Relaxed structures from a DFT study of interstitial B at the Si core of the 90° Shockley partial in SiC (F-43m)

They can include metastable forms and reference structures, such as a clean host or a free molecule. Learned potentials proposed many of the starting structures, and made any amorphous part.

The defect in the dipole's cell (BC288Si288, charge +3), relaxed in r2SCAN:
577
Lattice="15.0888 -15.1411 0.0158 16.9147 15.1411 -0.0209 0 0 12.3218" pbc="T T T"
C 12.053 -10.414 0.011
C 17.393 -10.395 0.01
Si 13.832 -9.778 0.009
Si 19.14 -9.736 0.015
C 8.442 -7.883 0.017
C 13.822 -7.882 0.007
C 19.137 -7.869 0.013
Si 15.607 -7.254 0.007
Si 10.24 -7.25 0.012
Si 20.904 -7.247 0.017
C 20.927 -5.379 0.013
C 10.271 -5.326 0.008
Si 22.7 -4.782 0.025
Si 6.595 -4.708 0.007
Si 12.094 -4.723 0.004
Si 17.434 -4.733 0.002
C 22.754 -2.9 0.023
C 27.845 -2.916 0.005
C 16.281 2.213 -0.006
C 27.267 2.158 0.003
C 11.061 2.34 0.007
Si 29.04 2.829 -0.009
Si 12.837 2.905 0.003
C 18.154 4.735 -0.002
C 23.549 4.682 0.027
C 7.575 4.803 -0.008
C 12.863 4.763 0.009
Si 25.351 5.324 0.003
Si 9.344 5.402 -0.002
Si 14.634 5.381 0.002
Si 19.952 5.353 0.002
C 9.339 7.246 0.003
C 14.635 7.255 0.006
C 19.966 7.254 0
Si 11.106 7.859 0.022
Si 16.401 7.888 -0.002
Si 21.754 7.881 0.004
C 11.081 9.716 0.048
C 16.362 9.774 -0.007
C 21.73 9.79 -0.007
Si 12.827 10.358 0.004
Si 18.123 10.406 -0.011
Si 10.974 0.501 0.121
Si 23.546 2.754 0.062
Si 24.524 -2.322 0.169
C 25.058 -0.499 0.603
Si 8.82 0.59 1.103
C 26.59 -0.493 1.313
C 13.052 -12.935 1.543
Si 14.808 -12.294 1.546
C 14.736 -10.405 1.548
C 20.032 -10.373 1.547
Si 16.499 -9.767 1.549
C 16.49 -7.883 1.548
Si 12.931 -7.259 1.548
C 12.969 -5.356 1.546
C 18.291 -5.367 1.546
C 7.549 -5.298 1.546
Si 9.366 -4.678 1.525
Si 14.778 -4.734 1.543
Si 20.067 -4.749 1.55
C 20.149 -2.867 1.539
C 3.811 -2.827 1.547
C 14.889 -2.84 1.537
C 9.402 -2.698 1.493
Si 5.573 -2.166 1.537
Si 11.358 -2.164 1.53
Si 16.711 -2.203 1.532
C 22.172 -0.381 1.486
C 5.242 -0.282 1.529
C 16.961 -0.317 1.508
Si 3.423 0.342 1.524
Si 13.55 0.332 1.545
Si 18.78 0.313 1.489
Si 30.172 0.313 1.503
C 3.257 2.228 1.53
C 13.653 2.221 1.541
C 18.967 2.201 1.524
C 8.459 2.344 1.503
Si 26.267 2.724 1.55
Si 20.802 2.805 1.53
Si 4.974 2.907 1.524
Si 15.442 2.856 1.538
Si 10.219 2.976 1.541
C 15.497 4.739 1.541
C 20.848 4.711 1.54
C 26.243 4.667 1.538
C 10.222 4.806 1.549
Si 6.694 5.402 1.539
Si 11.998 5.394 1.548
Si 17.281 5.37 1.539
C 17.29 7.259 1.539
C 22.667 7.252 1.547
Si 13.751 7.879 1.547
Si 19.069 7.886 1.538
C 13.714 9.752 1.547
C 19.036 9.783 1.532
Si 15.462 10.397 1.534
Si 20.81 10.416 1.53
C 15.372 12.282 1.519
Si 17.107 12.93 1.516
C 16.898 14.822 1.503
Si 11.129 -9.808 1.554
C 11.129 -7.885 1.553
C 21.777 -7.888 1.555
Si 23.545 -7.285 1.556
Si 7.544 -7.244 1.557
Si 18.258 -7.246 1.55
C 23.541 -5.444 1.561
Si 25.291 -4.834 1.625
Si 21.926 -2.27 1.553
Si 26.965 -2.328 1.552
C 11.777 -0.301 1.567
Si 22.655 5.324 1.565
C 11.989 7.248 1.559
C 25.263 -2.993 1.714
C 24.385 2.108 1.654
Si 23.921 0.232 1.866
C 29.279 -0.336 3.003
Si 21.346 0.27 3.017
Si 27.399 0.265 2.958
C 15.713 -12.926 3.085
Si 17.454 -12.281 3.088
C 12.049 -10.421 3.089
C 17.393 -10.401 3.089
Si 13.83 -9.783 3.087
Si 19.142 -9.755 3.09
C 8.442 -7.883 3.097
C 13.822 -7.886 3.088
C 19.131 -7.888 3.089
Si 15.606 -7.255 3.087
Si 20.893 -7.27 3.092
Si 10.235 -7.239 3.091
C 15.645 -5.364 3.084
C 20.903 -5.416 3.09
C 10.256 -5.291 3.087
Si 22.669 -4.842 3.095
Si 6.64 -4.677 3.09
Si 12.091 -4.718 3.085
Si 17.433 -4.732 3.084
C 22.676 -3.018 3.089
C 27.848 -2.902 3.099
C 12.183 -2.82 3.081
C 17.537 -2.845 3.078
C 6.624 -2.686 3.083
Si 2.858 -2.204 3.08
Si 8.543 -2.232 3.083
Si 14.056 -2.195 3.079
Si 19.331 -2.22 3.077
C 2.627 -0.309 3.072
C 9.186 -0.26 3.083
C 14.363 -0.312 3.074
C 19.551 -0.333 3.054
B 7.818 0.047 3.074
Si 0.813 0.325 3.063
Si 16.152 0.326 3.065
Si 11.015 0.391 3.079
Si 5.924 0.463 3.074
C 16.297 2.214 3.073
C 21.661 2.158 3.094
C 27.243 2.164 3.062
C 5.847 2.308 3.075
C 11.021 2.258 3.08
Si 18.1 2.845 3.069
Si 29.029 2.818 3.057
Si 7.588 2.921 3.078
Si 12.823 2.873 3.081
C 12.851 4.743 3.086
C 18.162 4.737 3.076
C 23.547 4.682 3.127
C 7.587 4.774 3.078
Si 25.352 5.322 3.086
Si 9.341 5.416 3.083
Si 14.63 5.372 3.082
Si 19.96 5.356 3.08
C 14.63 7.248 3.085
C 9.335 7.257 3.087
C 19.977 7.264 3.078
Si 11.108 7.856 3.104
Si 16.399 7.885 3.079
Si 21.769 7.893 3.084
C 11.09 9.702 3.129
C 16.359 9.771 3.074
C 21.757 9.825 3.073
Si 12.827 10.362 3.093
Si 18.121 10.404 3.07
C 18.025 12.295 3.059
Si 14.463 12.918 3.051
Si 23.535 2.755 3.184
Si 24.357 -2.346 3.266
C 23.845 -0.513 3.729
C 22.307 -0.501 4.403
C 26.735 -0.38 4.544
C 13.036 -12.938 4.618
Si 14.8 -12.298 4.622
C 14.732 -10.408 4.628
C 20.033 -10.372 4.634
Si 11.147 -9.785 4.63
Si 16.496 -9.77 4.627
C 11.139 -7.871 4.628
C 16.487 -7.886 4.628
C 21.779 -7.883 4.633
Si 12.936 -7.253 4.627
Si 18.255 -7.25 4.626
Si 23.546 -7.276 4.645
Si 7.543 -7.245 4.639
C 12.972 -5.352 4.624
C 18.287 -5.374 4.625
C 23.544 -5.428 4.648
C 7.55 -5.298 4.635
Si 20.061 -4.763 4.626
Si 9.367 -4.678 4.649
Si 14.779 -4.732 4.624
C 20.136 -2.891 4.62
C 3.812 -2.828 4.618
C 14.888 -2.839 4.622
Si 21.909 -2.327 4.611
Si 26.959 -2.271 4.629
Si 5.574 -2.166 4.625
Si 11.359 -2.164 4.633
Si 16.709 -2.202 4.62
C 5.244 -0.282 4.62
C 11.778 -0.301 4.59
C 16.947 -0.316 4.62
Si 3.426 0.343 4.618
Si 13.552 0.332 4.607
Si 18.754 0.318 4.602
Si 30.144 0.31 4.562
C 3.259 2.229 4.614
C 13.654 2.221 4.618
C 18.953 2.207 4.616
Si 20.781 2.819 4.62
Si 26.338 2.804 4.635
Si 4.975 2.908 4.625
Si 15.444 2.856 4.614
Si 10.218 2.975 4.618
C 15.498 4.738 4.62
C 20.841 4.721 4.626
C 26.279 4.711 4.621
C 10.223 4.805 4.616
Si 22.649 5.336 4.648
Si 6.696 5.405 4.616
Si 11.998 5.394 4.628
Si 17.282 5.369 4.618
C 11.99 7.246 4.64
C 17.29 7.258 4.618
C 22.665 7.259 4.63
Si 13.752 7.876 4.627
Si 19.07 7.885 4.618
C 13.717 9.745 4.626
C 19.037 9.782 4.61
Si 15.461 10.398 4.613
Si 20.81 10.415 4.613
C 15.368 12.286 4.598
Si 17.103 12.931 4.595
C 16.882 14.823 4.57
Si 25.301 -4.822 4.685
C 25.278 -2.973 4.739
C 9.402 -2.698 4.673
C 24.558 2.142 4.739
C 8.459 2.343 4.652
Si 24.989 0.259 4.951
Si 8.82 0.589 5.052
Si 21.519 0.26 6.047
Si 10.975 0.501 6.036
C 19.638 -0.338 6.102
C 29.361 -0.339 6.119
Si 0.798 0.325 6.141
Si 27.565 0.263 6.078
C 21.692 2.158 6.136
C 18.029 12.298 6.139
Si 14.468 12.908 6.139
C 15.706 -12.925 6.162
Si 17.446 -12.277 6.165
C 12.053 -10.414 6.171
C 17.393 -10.395 6.166
Si 13.832 -9.778 6.17
Si 19.14 -9.736 6.165
C 8.442 -7.883 6.179
C 13.822 -7.882 6.169
C 19.137 -7.869 6.166
Si 15.607 -7.254 6.168
Si 10.24 -7.25 6.171
Si 20.904 -7.247 6.17
C 15.645 -5.362 6.167
C 20.927 -5.379 6.17
C 10.271 -5.326 6.168
Si 22.7 -4.782 6.186
Si 6.595 -4.708 6.173
Si 12.094 -4.723 6.166
Si 17.434 -4.733 6.165
C 22.754 -2.9 6.184
C 27.845 -2.916 6.166
C 6.523 -2.802 6.167
C 12.194 -2.824 6.164
C 17.54 -2.844 6.161
Si 2.865 -2.201 6.162
Si 8.315 -2.161 6.199
Si 14.046 -2.201 6.163
Si 19.342 -2.219 6.153
C 2.618 -0.31 6.153
C 14.305 -0.314 6.166
Si 16.112 0.326 6.157
Si 6.01 0.383 6.155
C 16.281 2.213 6.159
C 27.267 2.158 6.163
C 5.866 2.265 6.159
C 11.061 2.339 6.152
Si 18.088 2.845 6.154
Si 23.546 2.754 6.224
Si 29.04 2.829 6.151
Si 12.836 2.905 6.158
Si 7.564 2.968 6.173
C 18.154 4.735 6.16
C 23.549 4.682 6.188
C 7.575 4.802 6.164
C 12.863 4.763 6.164
Si 25.351 5.324 6.165
Si 9.344 5.402 6.165
Si 14.634 5.381 6.162
Si 19.953 5.353 6.164
C 9.34 7.246 6.167
C 14.634 7.255 6.166
C 19.966 7.254 6.161
Si 11.106 7.859 6.184
Si 16.401 7.888 6.159
Si 21.754 7.881 6.167
C 11.081 9.716 6.209
C 16.362 9.774 6.154
C 21.73 9.79 6.156
Si 12.827 10.358 6.165
Si 18.123 10.406 6.151
Si 24.524 -2.322 6.33
C 7.796 -0.283 6.299
C 25.058 -0.499 6.764
C 26.59 -0.493 7.474
C 22.174 -0.381 7.649
C 11.583 -0.272 7.639
C 13.051 -12.934 7.703
Si 14.807 -12.293 7.706
C 14.737 -10.405 7.708
C 20.024 -10.355 7.7
Si 11.129 -9.808 7.714
Si 16.5 -9.767 7.708
C 11.129 -7.886 7.713
C 16.491 -7.883 7.707
C 21.773 -7.87 7.712
Si 12.929 -7.257 7.711
Si 23.546 -7.283 7.719
Si 7.541 -7.244 7.721
Si 18.259 -7.247 7.708
C 12.965 -5.351 7.711
C 18.293 -5.369 7.705
C 23.542 -5.442 7.723
C 7.546 -5.304 7.709
Si 9.362 -4.687 7.693
Si 14.775 -4.733 7.708
Si 20.068 -4.75 7.709
C 20.151 -2.868 7.7
C 3.814 -2.819 7.711
C 9.402 -2.753 7.661
C 14.879 -2.839 7.707
Si 21.927 -2.27 7.714
Si 26.965 -2.328 7.713
Si 5.581 -2.154 7.717
Si 11.301 -2.164 7.671
Si 16.703 -2.206 7.699
C 5.234 -0.263 7.703
C 16.939 -0.32 7.687
Si 13.449 0.346 7.675
Si 18.77 0.312 7.659
Si 30.17 0.313 7.664
Si 3.421 0.351 7.698
C 3.248 2.235 7.689
C 13.632 2.223 7.697
C 18.961 2.199 7.688
C 8.418 2.327 7.72
Si 26.268 2.724 7.711
Si 20.799 2.803 7.693
Si 4.955 2.929 7.681
Si 10.199 2.917 7.711
Si 15.428 2.853 7.697
C 15.491 4.736 7.702
C 20.846 4.709 7.702
C 26.243 4.666 7.699
C 10.21 4.768 7.707
Si 22.654 5.323 7.727
Si 6.684 5.427 7.693
Si 11.987 5.378 7.708
Si 17.276 5.368 7.7
C 11.984 7.236 7.719
C 17.288 7.258 7.7
C 22.665 7.25 7.709
Si 13.747 7.873 7.708
Si 19.069 7.887 7.699
C 13.712 9.747 7.708
C 19.038 9.785 7.694
Si 15.46 10.395 7.695
Si 20.812 10.421 7.694
C 15.37 12.28 7.68
Si 17.105 12.93 7.677
C 16.893 14.823 7.664
Si 25.292 -4.833 7.787
C 24.385 2.107 7.815
C 25.264 -2.993 7.875
Si 8.187 0.524 7.925
Si 23.923 0.232 8.028
Si 27.399 0.265 9.119
C 15.709 -12.924 9.246
Si 17.448 -12.276 9.249
C 12.049 -10.421 9.25
C 17.391 -10.397 9.25
Si 13.83 -9.782 9.248
C 13.822 -7.885 9.249
Si 15.607 -7.256 9.248
C 15.646 -5.366 9.245
C 10.255 -5.309 9.248
Si 12.077 -4.706 9.246
Si 17.434 -4.736 9.245
C 22.677 -3.017 9.25
C 12.147 -2.792 9.242
C 17.537 -2.85 9.239
C 6.646 -2.665 9.244
Si 2.856 -2.198 9.241
Si 8.593 -2.156 9.243
Si 14.016 -2.196 9.24
Si 19.33 -2.224 9.237
C 2.613 -0.304 9.233
C 9.131 -0.316 9.241
C 14.237 -0.307 9.235
C 19.549 -0.336 9.214
C 29.278 -0.336 9.164
Si 0.806 0.326 9.224
Si 16.091 0.328 9.226
Si 21.345 0.269 9.178
Si 10.867 0.359 9.24
Si 5.972 0.541 9.232
C 11.012 2.232 9.241
C 16.276 2.211 9.234
C 27.243 2.164 9.223
C 5.809 2.378 9.235
Si 18.089 2.841 9.23
Si 29.029 2.819 9.218
Si 12.795 2.862 9.242
Si 7.547 3.015 9.238
C 12.842 4.734 9.247
C 18.157 4.734 9.237
C 7.571 4.835 9.239
Si 25.351 5.321 9.247
Si 9.343 5.41 9.244
Si 14.621 5.367 9.243
Si 19.957 5.355 9.241
C 14.627 7.244 9.246
C 9.339 7.254 9.248
C 19.975 7.264 9.239
Si 16.396 7.883 9.24
Si 21.769 7.897 9.244
C 16.358 9.77 9.235
C 21.76 9.829 9.234
Si 18.12 10.405 9.231
C 18.023 12.296 9.22
Si 14.462 12.917 9.212
Si 19.138 -9.747 9.251
C 8.441 -7.887 9.258
C 19.13 -7.882 9.25
Si 20.891 -7.261 9.253
Si 10.235 -7.242 9.252
C 20.903 -5.411 9.251
Si 22.67 -4.84 9.256
Si 6.646 -4.657 9.251
C 27.848 -2.903 9.26
C 21.66 2.156 9.255
Si 23.534 2.754 9.345
C 23.546 4.68 9.288
Si 11.109 7.852 9.265
C 11.091 9.7 9.29
Si 12.826 10.36 9.254
Si 24.359 -2.345 9.427
C 23.846 -0.513 9.89
C 22.309 -0.501 10.563
Si 8.194 0.524 10.559
C 26.735 -0.38 10.705
Si 30.142 0.31 10.724
C 16.878 14.823 10.731
C 13.035 -12.937 10.78
Si 14.799 -12.297 10.784
C 14.732 -10.408 10.789
C 20.025 -10.353 10.803
Si 11.148 -9.785 10.792
Si 16.497 -9.77 10.79
C 11.139 -7.872 10.791
C 16.488 -7.886 10.79
C 21.775 -7.866 10.798
Si 18.256 -7.251 10.791
Si 23.547 -7.274 10.805
Si 7.54 -7.244 10.797
Si 12.934 -7.25 10.787
C 18.288 -5.376 10.787
C 23.545 -5.426 10.808
C 7.546 -5.304 10.794
C 12.968 -5.346 10.782
Si 20.062 -4.764 10.789
Si 25.302 -4.822 10.845
Si 9.363 -4.687 10.803
Si 14.776 -4.731 10.782
C 20.138 -2.893 10.781
C 3.815 -2.82 10.776
C 9.402 -2.753 10.826
C 14.879 -2.838 10.774
Si 21.91 -2.327 10.772
Si 26.96 -2.271 10.79
Si 5.583 -2.154 10.767
Si 11.302 -2.164 10.813
Si 16.7 -2.205 10.774
C 5.24 -0.262 10.766
C 11.585 -0.272 10.84
C 16.925 -0.318 10.763
Si 13.451 0.346 10.799
Si 18.743 0.316 10.754
Si 3.425 0.352 10.765
C 3.25 2.236 10.776
C 13.634 2.222 10.783
C 18.947 2.205 10.773
C 8.417 2.327 10.758
Si 20.778 2.818 10.779
Si 26.339 2.804 10.796
Si 4.957 2.931 10.789
Si 10.199 2.916 10.771
Si 15.43 2.852 10.777
C 15.492 4.736 10.781
C 20.839 4.719 10.786
C 26.279 4.711 10.782
C 10.21 4.767 10.78
Si 22.647 5.335 10.808
Si 6.685 5.43 10.784
Si 11.987 5.377 10.79
Si 17.278 5.367 10.778
C 11.985 7.235 10.801
C 17.289 7.257 10.779
C 22.663 7.257 10.79
Si 13.748 7.87 10.788
Si 19.07 7.885 10.778
C 13.715 9.741 10.787
C 19.038 9.784 10.771
Si 15.459 10.396 10.774
Si 20.813 10.42 10.771
C 15.367 12.285 10.759
Si 17.102 12.931 10.755
C 25.279 -2.973 10.899
C 24.558 2.141 10.9
Si 24.989 0.259 11.112
C 7.795 -0.284 12.181
Si 21.519 0.26 12.203
Si 27.565 0.263 12.239
C 15.706 -12.925 12.325
Si 17.446 -12.277 12.33
C 15.644 -5.363 12.324
C 6.523 -2.802 12.321
C 12.194 -2.824 12.322
C 17.54 -2.844 12.315
Si 2.865 -2.201 12.318
Si 8.314 -2.162 12.287
Si 14.046 -2.201 12.318
Si 19.342 -2.219 12.31
C 2.619 -0.31 12.305
C 14.305 -0.315 12.309
C 19.637 -0.337 12.254
C 29.361 -0.339 12.282
Si 0.799 0.325 12.3
Si 16.111 0.326 12.303
Si 6.009 0.383 12.317
C 21.692 2.158 12.295
C 5.866 2.265 12.313
Si 18.088 2.845 12.313
Si 7.563 2.968 12.304
C 18.029 12.298 12.299
Si 14.468 12.908 12.3
